BaMgZnGa2 (space group I-4m2), +2% uniaxial strain along [110], other dimensions held | DFT-HSE06 | calculated band gap 0.00 eV
CsRbKSb (space group F-43m) | PBEsol+D3 | hole mass (harmonic mean over directions) 0.696 m_e
tetragonal Ba2TaSnO6 (space group P4/mmm, no. 123) | WC | volume 14.4 Å³ per atom
rhombohedral NbS2 (space group R-3m, no. 166), under an applied pressure of 1 GPa | rVV10 | density of states within about 0.2 eV of the Fermi level 0.647 states/eV per atom | mean Fermi velocity 4.116 10⁵ m/s
cubic K2LiAlH6, biaxially strained by +0.8% in the (001) plane | DFT-r2SCAN | energy relative to the unstrained cell 0.260 meV/atom | mean in-plane stress, positive in tension 0.437 GPa
rhombohedral ZnAl2TiO6 (space group R3, no. 146) | LDA+U (remark: doubtful) | mean electron mass 3.10 electron masses
tetragonal Ca4BiSe2I (space group I4/mmm, no. 139) | DFT-r2SCAN | static permittivity 16.5
tetragonal W3V (space group P4/mmm, no. 123) | DFT (LDA) | bulk modulus 310 GPa